hexagonal rubidium auride (0001) (P6₃/mmc, hexagonal)
functional: DFT (r2SCAN)
surface energy: 0.20 J/m²

tetragonal LiMo₄Co₅Ge₅ (120) (I4̄, tetragonal), spin polarization neglected
functional: r²SCAN+rVV10
surface energy: 2.67 J/m²

orthorhombic Fe₄CoB₃ (151) (Cmcm, orthorhombic)
functional: DFT (r2SCAN)
surface energy: 2.40 J/m²

Zn2SnTe4 (Pmn21), (110) surface
functional: r²SCAN+rVV10
surface energy: 0.36 J/m²

Li2LaFe4As4 (I4/mmm), (001) surface
functional: DFT (r2SCAN)
surface energy: 0.37 J/m²

triclinic antimony tetroxide (110) (P1̄, triclinic)
functional: DFT (r2SCAN)
remark: may be polar
surface energy: 0.60 J/m²

ScHg2Sn (Cmcm), (221) surface
functional: r²SCAN+rVV10
surface energy: 0.80 J/m²

orthorhombic strontium iodide (111) (Pbca, orthorhombic)
functional: r²SCAN+rVV10
surface energy: 0.31 J/m²

trigonal V₉TlSn₂ (101̄2) (P3̄c1, trigonal)
functional: DFT (r2SCAN)
surface energy: 1.97 J/m²

monoclinic RbCdInBi₂ (101) (P2₁/m, monoclinic)
functional: r²SCAN+rVV10
surface energy: 0.42 J/m²

tetragonal Cd₂PF (100) (I4₁/amd, tetragonal)
functional: r²SCAN+rVV10
surface energy: 0.60 J/m²

monoclinic Rb₃Mg₄Ga₄NOF₂₄ (111̄) (Cm, monoclinic)
functional: DFT (r2SCAN)
surface energy: 0.59 J/m²

monoclinic Co₄Pd (010) (C2/c, monoclinic)
functional: r²SCAN+rVV10
surface energy: 2.40 J/m²

rhombohedral Ti₄Mo₂Fe₇ (011̄2) (R3̄m, rhombohedral)
functional: DFT (r2SCAN)
surface energy: 2.52 J/m²

monoclinic KSbTe₂ (100) (C2/c, monoclinic)
functional: r²SCAN+rVV10
remark: perhaps lowered by a distortion
surface energy: 0.26 J/m²

hcp iron (213̄0)
functional: DFT (r2SCAN)
remark: perhaps lowered by a distortion
surface energy: 1.83 J/m²
measured: Fe (phase not stated): mean surface energy 1.95 J/m² (crystal-vapour)